Simulation summary

TiMn₂S₆ (C2/m) / r²SCAN+rVV10 / second-order elastic constant C11 42.2 GPa / second-order elastic constant C12 18.4 GPa / second-order elastic constant C13 42.3 GPa / second-order elastic constant C22 148 GPa / second-order elastic constant C23 18.2 GPa / second-order elastic constant C33 65.9 GPa